Simulation summary

Task: estimate the r2SCAN+rVV10 result for Co1 P4 Pt1 W2 in P3̄m1.
Answer: density of states within about 0.2 eV of the Fermi level 0.292 states/eV per atom

Task: estimate the MS1 result for Bi3 P1 S2 in Immm.
Answer: density of states within about 0.2 eV of the Fermi level 0.437 states/eV per atom

Task: estimate the DFT-PBEsol result for Si3 Sn1 in Pmma (-1% uniaxial strain parallel to [001]).
Answer: density of states within about 0.2 eV of the Fermi level 0.148 states/eV per atom, energy relative to the unstrained cell 0.584 meV/atom and uniaxial stress, positive in tension -0.731 GPa

Task: estimate the DFT-r2SCAN result for PtGe₂ (platinum digermanide) in Pnnm (in the unit cell of PtSi₂).
Answer: density of states within about 0.2 eV of the Fermi level 0.303 states/eV per atom, Drude plasma energy (mean over directions) 4.184 eV and resistivity times mean free path, ρλ (mean over directions) 17.51 10⁻¹⁶ Ω m²

Q: What does DFT-r2SCAN give for In1 Mg1 P1 in P3m1?
A: The density of states within about 0.2 eV of the Fermi level is 0.128 states/eV per atom.

Q: What does DFT-HSE06 give for Pd1 Si2 in Pnnm?
A: The density of states within about 0.2 eV of the Fermi level is 0.258 states/eV per atom.

Task: estimate the DFT-r2SCAN result for Cu8 Nb1 V1 in Cmmm.
Answer: density of states within about 0.2 eV of the Fermi level 0.547 states/eV per atom

Task: estimate the DFT-r2SCAN result for Ca2Cu in I4/mmm (remark: doubtful).
Answer: density of states within about 0.2 eV of the Fermi level 0.845 states/eV per atom

Task: estimate the r2SCAN-L result for Cd6 Ga2 N1 in Fm3̄m (in the unit cell of Mg₆Ga₂N).
Answer: density of states within about 0.2 eV of the Fermi level 0.333 states/eV per atom

Task: estimate the TM result for Cd5 Cu1 in P4/mmm.
Answer: density of states within about 0.2 eV of the Fermi level 0.359 states/eV per atom

Q: What does DFT-PBEsol give for SrScZn4 in Pmmm?
A: The density of states within about 0.2 eV of the Fermi level is 0.591 states/eV per atom, the shear modulus (Hill average) is 31.14 GPa, the Young's modulus (Hill average) is 78.37 GPa, the Poisson's ratio (Hill average) is 0.258, the longitudinal speed of sound in a polycrystal is 4.132 km/s and the transverse speed of sound in a polycrystal is 2.358 km/s.

Task: estimate the HSEsol result for C15b CaMgNi₄ (remark: doubtful: a missing or small moment may come from starting with too little spin, or none).
Answer: density of states within about 0.2 eV of the Fermi level 0.671 states/eV per atom

Q: What does AM05 give for Mo1 V5 in Cmmm?
A: The density of states within about 0.2 eV of the Fermi level is 1.409 states/eV per atom.

Q: What does DFT-PBEsol give for SrAlSi in I41md?
A: The density of states within about 0.2 eV of the Fermi level is 0.420 states/eV per atom, the Drude plasma energy (mean over directions) is 3.764 eV, the Drude plasma energy (in the basal plane) is 3.912 eV, the Drude plasma energy (along c) is 3.450 eV, the resistivity times mean free path, ρλ (mean over directions) is 19.03 10⁻¹⁶ Ω m² and the resistivity times mean free path, ρλ (in the basal plane) is 18.30 10⁻¹⁶ Ω m².

Task: estimate the DFT-HSE06 result for C1 O3 Rb1 in R3̄c (in the unit cell of CsCO₃) (remark: doubtful: the average over energy may be far from the value at the Fermi level itself, and can even change the other way).
Answer: density of states within about 0.2 eV of the Fermi level 1.103 states/eV per atom

Q: What does DFT (LDA) give for FeB₂ (iron diboride) in P6/mmm?
A: The density of states within about 0.2 eV of the Fermi level is 0.704 states/eV per atom, the mean Fermi velocity is 3.199 10⁵ m/s, the spin polarisation near the Fermi level is -34.83 % and the largest spin moment on one atom is 0.493 μB.

Q: What does DFT (LDA) give for Al4 Si1 Sr2 Zn3 in P4̄m2?
A: The density of states within about 0.2 eV of the Fermi level is 0.304 states/eV per atom.

Task: estimate the DFT-HSE06 result for Ta2Al3 in Fdd2.
Answer: density of states within about 0.2 eV of the Fermi level 0.454 states/eV per atom

Q: What does TPSS give for RuCu3 in Cmmm?
A: The density of states within about 0.2 eV of the Fermi level is 0.366 states/eV per atom.

Q: What does DFT-PBEsol give for Co1 Mo1 Nb2 in P4/mmm (+1.2% uniaxial strain parallel to [001])?
A: The density of states within about 0.2 eV of the Fermi level is 0.917 states/eV per atom, the mean Fermi velocity is 2.832 10⁵ m/s, the spin polarisation near the Fermi level is 12.07 %, the largest spin moment on one atom is 0.731 μB, the energy relative to the unstrained cell is 1.785 meV/atom and the uniaxial stress, positive in tension is 3.091 GPa.

Task: estimate the r2SCAN+SOC result for Bi1 P1 Sc2 in P6₃/mmc ((112̄0) in-plane biaxial strain of +1.5%).
Answer: density of states within about 0.2 eV of the Fermi level 0.497 states/eV per atom, energy relative to the unstrained cell 4.058 meV/atom and mean in-plane stress, positive in tension 1.770 GPa

Q: What does DFT-PBEsol give for Mo1 Ni6 Zn1 in P4/mmm (in the unit cell of MoPd₆Zn) (remark: doubtful: the average over energy may be far from the value at the Fermi level itself, and can even change the other way)?
A: The density of states within about 0.2 eV of the Fermi level is 0.689 states/eV per atom.

Task: estimate the DFT-HSE06 result for Ti1 V2 in Fd3̄m.
Answer: density of states within about 0.2 eV of the Fermi level 2.048 states/eV per atom, elastic constant C11 98.42 GPa, elastic constant C12 195.2 GPa and elastic constant C44 -117.6 GPa

Q: What does r2SCAN+SOC give for C1 Si1 Sn3 in R3m?
A: The density of states within about 0.2 eV of the Fermi level is 0.200 states/eV per atom.